Within HSE06, a (010) slab of σ-Ni2P2O7 in No. 14 (4.9 Å film) (remark: not the ground state) is found to have a calculated bandgap energy of 4.17 eV. Within B3LYP, a tin-on-beryllium substitution in zinc-blende BeSe (1 in 16) (remark: doubtful) is found to have a calculated largest energy gap near the Fermi level of 2.079 eV. Experiment gives undoped BeSe (F-43m) a band gap of 4.0 eV. Within HSE06, a (100) slab of tetragonal BaIrRhB2 in No. 119 (3.9 Å film) is found to have a calculated bandgap energy of 0.00 eV. The neutral oxygen self-interstitial in monoclinic ordered Cd0.5Zn0.5In2O4 in No. 12 (28-atom cell) was studied in HSE06, where its calculated largest energy gap near the Fermi level equals 1.903 eV and its calculated HOMO-LUMO energy gap ΔE_HL equals 1.903 eV. Within HSE06, a (100) slab of tetragonal Ga4NPAs2 in No. 121 (13.3 Å film) is found to have a conduction band minimum below the vacuum level of 4.31 eV. tetragonal NbCuAl in No. 107 was studied in PBEsol, where its stiffness matrix element C13 equals 127.2 GPa, its stiffness matrix element C33 equals 210.6 GPa, its stiffness matrix element C44 equals 128.2 GPa, its ν_VRH equals 0.292, its polycrystalline longitudinal elastic wave velocity v_l equals 6.143 km s⁻¹ and its transverse elastic wave velocity in the polycrystal equals 3.330 km s⁻¹. A zinc-on-silver substitution in tetragonal Zr2AuAg in No. 139 (1 in 8) was studied in HSE06, where its DOS within ~0.4 eV of E_F equals 0.846 states/eV per atom. Within MS-B86bl, a (100) slab of tetragonal FeCoPtNi in No. 119 (5.5 Å film) is found to have a total magnetic moment per atom of 1.56 μ_B/atom. orthorhombic WVO4 in No. 31 was studied in HSE12s, where its calculated bandgap energy equals 0.00 eV. RaN2 in C2/c was studied in PBEsol, where its calculated bandgap energy equals 0.00 eV. An aluminum-on-silicon substitution in A15 W3Si (1 in 8) was studied in HSE06, where its substitution energy equals -0.18 eV. The (110) surface of V2CrMn in Fm-3m (6.1 Å film) was studied in LDA, where its work function Φ equals 5.08 eV. The (0001) surface of BaMn3As3 in P63/m (6.1 Å film) was studied in PBEsol, where its conduction band minimum below the vacuum level equals 3.84 eV. tetragonal Ga5AlP6 in No. 115 was studied in HSE06, where its calculated largest energy gap near the Fermi level equals 2.254 eV and its calculated HOMO-LUMO energy gap ΔE_HL equals 2.254 eV. Within r²SCAN+D3(BJ), a two-dimensional structure of monoclinic ordered MoS0.5SeTe0.5 in No. 8 (4 layers) is found to have a hole effective mass (harmonic mean over directions) of 1.044 m_e. Within PBEsol, tetragonal Nb3Ni2 in No. 139 is found to have a DOS within ~0.2 eV of E_F of 0.949 states/eV per atom, a Voigt–Reuss–Hill shear modulus of 53.08 GPa, an isotropic Young's modulus in the Voigt–Reuss–Hill (VRH) scheme of 146.2 GPa, a stiffness matrix element C11 of 242.9 GPa, a stiffness matrix element C12 of 203.2 GPa and a stiffness matrix element C13 of 148.9 GPa.